Calculated properties

Al5InP3As3 (P3m1, trigonal), Sn-on-Al substitution (site 4 of 5), with 6.67% tin by r²SCAN -> density of states N(E) averaged over approximately E_F ± 0.4 eV 0.207 states/eV per atom
PdCoTi2(1 1 0) (P4/mmm, tetragonal), t_film = 5.9 Å by r²SCAN (remark: doubtful) -> WF 4.04 eV
PdMnO4, freestanding sheet by r²SCAN+rVV10 -> electron affinity χ 6.59 eV
Au4HfSc(0 1 0) (C2/m, monoclinic), t_film = 5.3 Å by HSE -> density of states N(E) averaged over approximately E_F ± 0.2 eV 0.563 states/eV per atom
Cu2YMg (Fm-3m, cubic), Ti-on-Y substitution, substitution level 1/8 by GGA-PBEsol -> density of states N(E) averaged over approximately E_F ± 0.4 eV 0.644 states/eV per atom
CuAu3Ba2As4 (C222, orthorhombic), Cd-on-Au substitution (5-fold site), substitution level 1/9 by r²SCAN -> ΔE_sub 0.18 eV
SnGe3Si6 (Cm, monoclinic), neutral vacant Si site (site 6 of 6), 30-atom supercell by TASK (remark: doubtful: the moment doesn't fit the electron count, so bands are partly filled on this k-mesh) -> total spin moment per cell 0.667 Bohr magnetons, largest local magnetic moment (spin contribution) 0.102 Bohr magnetons
Ga2TeSe (C2/m), sheet, 2 layers by DFT-LDA -> electron affinity χ 4.36 eV